Computed values

According to r2SCAN+rVV10, triclinic InSe3 [P1] has a net magnetic moment of 0.00 μB per atom.
According to DFT-r2SCAN, C36 Co2Ti [P63/mmc] (remark: the magnetic order is undecided) has a net magnetic moment of 0.67 μB per atom.
At the DFT-r2SCAN level, orthorhombic CaGe2O5 shows a net magnetic moment of 0.00 μB per atom.
According to r2SCAN+rVV10, orthorhombic Ga2SSe2 [Imm2] has a net magnetic moment of 0.00 μB per atom.
According to r2SCAN+rVV10, zinc-blende PoZn has a net magnetic moment of 0.00 μB per atom.
According to DFT-r2SCAN, tetragonal Ag8Pt [I4/mmm] has a net magnetic moment of 0.00 μB per atom.
At the DFT-r2SCAN level, orthorhombic NiSSc2 [Cmcm] shows a net magnetic moment of 0.00 μB per atom.
At the DFT-HSE06 level, CaB2C6 [Fmm2] shows a net magnetic moment of 0.00 μB per atom.
At the DFT-r2SCAN level, tetragonal Cu4Sc5Zr [P4mm] (remark: the magnetic order is undecided) shows a net magnetic moment of 0.08 μB per atom.
At the DFT-r2SCAN level, tetragonal Al2BFe2La [P4/mmm] shows a net magnetic moment of 0.00 μB per atom.
At the DFT-r2SCAN level, triclinic CuS10Ti5 [P-1] shows a net magnetic moment of 0.00 μB per atom.
According to r2SCAN+rVV10, rhombohedral Cd3Ga2S6 [R3] has a net magnetic moment of 0.00 μB per atom.
At the DFT-r2SCAN level, double perovskite Ba2O6TaYb (remark: the magnetic order is undecided) shows a net magnetic moment of 0.10 μB per atom.
According to r2SCAN+rVV10, tetragonal ordered Mg0.5Zn0.5S [P-4m2] has a net magnetic moment of 0.00 μB per atom.
According to DFT-r2SCAN, SrCaH4 [Pnma] has a net magnetic moment of 0.00 μB per atom.
According to DFT-r2SCAN, K2NaAlAs2 [Ibam] has a net magnetic moment of 0.00 μB per atom.